| formula | theory | remark | result |
|---|---|---|---|
| interstitial O in amorphous Ga-Zn oxide (Ga:Zn = 5:1) | HISS | a learned potential made the glass; not checked against measurements, and a related check on crystals missed | transition energy E(0/-2), standard deviation over sites 0.21 eV; std. dev. among sites of the 0/-2 transition energy level w.r.t. the VBM 0.22 eV |
| an O vacancy in amorphous In-Sn-Zn oxide (In:Sn:Zn = 3:1:2) | HISS | a learned potential made the glass; not checked against measurements; some of its traps are shallow in r2SCAN, and may ionise in a larger cell; leaves out sites that trap nothing; at some sites another trap is over 1 eV lower | transition energy E(+2/0), standard deviation over sites 0.28 eV; site-to-site standard deviation of the +2/0 thermodynamic transition level, allowing any energy-lowering hop in each charge state 0.31 eV; site-to-site standard deviation of the ε(+2/0) charge-transition level, both charge states at the same site 0.26 eV |
| interstitial O in amorphous In-Zn oxide (In:Zn = 1:1) | HSE06 (relaxed in HSE06) | a learned potential made the glass; not checked against measurements, and a related check on crystals missed | transition energy E(0/-2), standard deviation over sites 0.13 eV; std. dev. among sites of the 0/-2 transition energy level w.r.t. the VBM 0.14 eV |
| one H atom captured in an O vacancy in a-InSnZnO_x (In:Sn:Zn = 4:1:1) | HSE06 | a learned potential made the glass; not checked against measurements; the RPA puts such levels lower in energy; some of its traps are shallow in r2SCAN, and may ionise in a larger cell; leaves out sites that trap nothing; at some sites another trap is over 1 eV lower | transition energy E(+1/-1), standard deviation over sites 0.34 eV; site-to-site standard deviation of the +1/-1 thermodynamic transition level, allowing any energy-lowering hop in each charge state 0.33 eV |